Computed values

Ni on Ga's site in Ga4TiO8 [C2/m] (site 4i at 0.24 0 0.64) was studied in HSE06, where its E(0/+) - E$_{VBM}$ equals 1.14 eV, its E$_{CBM}$ - E(0/+) equals 3.12 eV, its E(-/0) - E$_{VBM}$ equals 1.53 eV, its E$_{CBM}$ - E(-/0) equals 2.73 eV, its E(2-/-) - E$_{VBM}$ equals 4.13 eV and its E$_{CBM}$ - E(2-/-) equals 0.14 eV.
The (111) surface of Mo3Ir [Pm-3n] (ending in 3 Mo over Ir and, on the other side, ending in Ir over 3 Mo) was studied in r2SCAN, where its mean E$_{surf}$ equals 3.09 J/m2 and its mean tensile surface stress τ (in-plane average) equals 0.8 N/m.
A (11-1) slab of monoclinic F2 Fe1 O2 Sb1 [No. 15] (outermost layer F, subsurface Sb) was studied in r²SCAN+U, where its perpendicular relaxation of the outermost fluorine atoms away from the slab's central plane equals -0.06 Å.
A (100) slab of sulvanite-type Cu$_3$VSe$_4$ (outermost layer a half layer of Cu, subsurface 2 Se) was studied in r2SCAN, where its perpendicular relaxation of the outermost copper atoms away from the slab's central plane equals -0.31 Å.
Within r²SCAN+rVV10, an isolated Hf impurity in rhombohedral Eu1 S2 Tl1 [No. 166] (remark: it replaces Eu) is found to have a dissolution enthalpy under solute-saturated conditions of -0.45 eV and a ΔV of -8.7 Å³ per solute atom.
Diffusion of interstitial lithium in orthorhombic Li1 Rb1 S3 Th1 [No. 63] (ion charge: 1, path: the easiest) was studied in HSE06 on a learned potential's paths, where its migration barrier equals 0.29 eV.
Within r²SCAN+rVV10, a (110) slab of cubic Ag3 Se4 Ti1 [No. 215] (outermost layer 2 Ag, subsurface Se and, on the other side, outermost layer Se, subsurface AgTiSe$_2$) is found to have a mean E$_{surf}$ of 0.59 J/m2 and a mean tensile surface stress τ (in-plane average) of 0.2 N/m.
Within r2SCAN, a (110) slab of orthorhombic As2 Cr1 Ni1 [No. 58] (outermost layer As, subsurface 2 Cr) is found to have a workfunction of 4.38 eV.